First-principles data

complex of one oxygen vacancy and 2 fluorine atoms near the a-HfO2/a-In2O3 interface (at a depth of 1.3 Å in amorphous In2O3 from interface 1) was studied in r²SCAN (remark: one site in one model; a nearby site is lower; a lower state of another sort isn't counted; a lower structure may be missing; not checked against measurements), where its binding energy, positive = bound, referenced to 2 separate F interstitial atoms 5.8 Å into the amorphous In2O3, at EF = EV(a-In2O3) equals -0.64 eV, its dissociation energy into 2 separate interstitial F atoms 5.8 Å into amorphous In2O3 (positive if bound), Fermi level at midgap in amorphous In2O3 equals 1.23 eV and its binding energy (positive if bound) relative to 2 separate atoms of interstitial F 5.8 Å into the amorphous In2O3, Fermi level at the CBM of amorphous In2O3 equals 1.23 eV.